compound  symmetry  method  result
Tl$_{2}$CuBr$_{3}$Cl  Immm  r²SCAN+rVV10  shortest Cu–Cl bond length 2.42 Å; shortest Cu–Br bond length 2.54 Å; shortest Tl–Br bond length 3.24 Å
CuAu$_{2}$Zn$_{3}$  Cmmm  r2SCAN meta-GGA  electric field gradient V$_{zz}$ at Cu 1.61 ×10²¹ V/m²; asymmetry parameter of the electric field gradient at Cu 0.12; size of the Cu NMR quadrupolar coupling C$_{Q}$ 8.57 MHz; highest ν$_{NQR}$(Cu) 4.30 MHz
Ca$_{3}$LaSn$_{2}$  Pmc2$_{1}$  r2SCAN meta-GGA  ⟨q$_{Bader}$⟩(Ca) 1.29 e; ⟨q$_{Bader}$⟩(La) 1.19 e; ⟨q$_{Bader}$⟩(Sn) -2.53 e
La2Mn2Ge2N  C2/m  r2SCAN meta-GGA  formation enthalpy -0.9 eV/atom
Ag$_{2}$In  C2/c  r2SCAN meta-GGA  Ag 4d PDOS at E$_{F}$ (states/eV/Ag atom) 0.049; In 5s PDOS at E$_{F}$ (states/eV/In atom) 0.11; In 5p PDOS at E$_{F}$ (states/eV/In atom) 0.43
Nb$_{2}$PdCu  P4/mmm  r2SCAN meta-GGA  mean Bader basin volume V$_{Bader}$ of Nb 14.8 Å^3; mean Bader basin volume V$_{Bader}$ of Pd 18.4 Å^3; mean Bader basin volume V$_{Bader}$ of Cu 13.9 Å^3
MgTeO4  P2/c  r2SCAN meta-GGA  density of states effective mass for electrons 0.39 m₀; CB effective density of states at 300 K 6.2e+18 cm⁻³; energy of the next conduction band above the lowest one 2.24 eV; hole effective mass 4.3 m₀; density of states effective mass of holes 5.8 m₀; effective density of states in the valence band at 300 K 3.5e+20 cm⁻³
HfTi$_{2}$Te  Pnma  r2SCAN meta-GGA  electric field gradient V$_{zz}$ at Hf -12.2 ×10²¹ V/m²; asymmetry parameter of the electric field gradient at Hf 0.70; size of the Hf NMR quadrupolar coupling C$_{Q}$ 994 MHz; highest ν$_{NQR}$(Hf) 202 MHz; electric field gradient V$_{zz}$ at Te -3.89 ×10²¹ V/m²; asymmetry parameter of the electric field gradient at Te 0.35
Mo9O26  P2/c  r²SCAN+U  elastic constant C$_{44}$ 40.9 GPa; elastic constant C$_{55}$ 59.1 GPa; elastic constant C$_{66}$ 45.0 GPa; elastic constant C$_{15}$ -5.3 GPa; elastic constant C$_{25}$ 0.8 GPa; elastic constant C$_{35}$ 12.9 GPa
La2Mg3Cu9  C222  r2SCAN meta-GGA  5d-projected electron count per La site in the occupied bands 2.8; occupied La 5d band center relative to the Fermi level -2.49 eV; 4f-projected electron count per La site in the occupied bands 0.2; occupied La 4f band center relative to the Fermi level -1.95 eV; 3d-projected electron count per Cu site in the occupied bands 9.8; occupied Cu 3d band center relative to the Fermi level -3.03 eV
Ca$_{2}$Mg$_{5}$Zn$_{4}$  Immm  r2SCAN meta-GGA  formation enthalpy -0.1 eV/atom
FeV2Se4  C2/m  r2SCAN meta-GGA  density of states at the Fermi energy 0.19 per eV per atom
CuMgRhF$_{6}$  P4$_{2}$nm  HSE06 hybrid DFT  calculated band-gap energy 1.4 eV
La4Ag3Zn  Pmm2  r2SCAN meta-GGA  bulk modulus 48 GPa
Mg2In2S5  P-3m1  r²SCAN with spin–orbit coupling  spin-splitting energy ΔE (VB) 0.00 meV; valence-band spin-splitting coefficient α 0.00 eV Å; conduction-band spin splitting Δ$_{c}$ 0.00 meV; CB spin-splitting coefficient α 0.00 eV Å
AcMgPbI  R-3m  r²SCAN+rVV10 shifted to the HSE06 gap  static refractive index n(0) 3.25; optical dielectric constant 10.5; n(589 nm) 4.32; long-wavelength Δn 0.166; birefringence at a wavelength of 589 nm 0.649; direct absorption edge (α = 1 μm⁻¹) 1.31 eV
Tl$_{2}$PdF$_{4}$  I4/mmm  r2SCAN meta-GGA  cell volume per atom 18 Å³/atom
La2Co2Cu  Immm  r2SCAN meta-GGA  La 5d PDOS at E$_{F}$ (states/eV/La atom) 0.53; La 4f PDOS at E$_{F}$ (states/eV/La atom) 0.075; Co 3d PDOS at E$_{F}$ (states/eV/Co atom) 0.35; Cu 3d PDOS at E$_{F}$ (states/eV/Cu atom) 0.053
YMg$_{2}$Cu$_{9}$  P6$_{3}$/mmc  r2SCAN meta-GGA  Y 4d PDOS at E$_{F}$ (states/eV/Y atom) 0.94; Cu 3d PDOS at E$_{F}$ (states/eV/Cu atom) 0.10
K3Bi5Cu2S10  Pnnm  r²SCAN with spin–orbit coupling  spin-splitting energy ΔE (VB) 0.00 meV; valence-band spin-splitting coefficient α 0.00 eV Å; conduction-band spin splitting Δ$_{c}$ 0.00 meV; CB spin-splitting coefficient α 0.00 eV Å
HfZrBi  I4mm  r2SCAN meta-GGA  real permittivity ε′ at 633 nm 11; imaginary part of the relative permittivity at 633 nm 25
PdPt$_{4}$B  C2/c  r2SCAN meta-GGA  mean Bader basin volume V$_{Bader}$ of Pd 15.2 Å^3; mean Bader basin volume V$_{Bader}$ of Pt 16.5 Å^3; mean Bader basin volume V$_{Bader}$ of B 5.3 Å^3
HgPuI$_{3}$  P$\bar{1}$  r²SCAN+rVV10 shifted to the HSE06 gap  static refractive index n(0) 2.11; optical dielectric constant 4.44; n(589 nm) 1.94; long-wavelength Δn 0.119; birefringence at a wavelength of 589 nm 0.375; direct absorption edge (α = 1 μm⁻¹) 1.68 eV
Na3PaSn2Te6  C2/m  r²SCAN+rVV10  mean Bader basin volume V$_{Bader}$ of Na 10.3 Å^3; mean Bader basin volume V$_{Bader}$ of Pa 22.4 Å^3; mean Bader basin volume V$_{Bader}$ of Sn 25.3 Å^3; mean Bader basin volume V$_{Bader}$ of Te 46.5 Å^3